DFT results

phosphorus pentaselenide (space group P2₁/c)
functional: optB88-vdW
E_f: 0.01 eV atom⁻¹

EuKGeS₄ (space group P2₁)
functional: r2SCAN
E_f: -1.30 eV atom⁻¹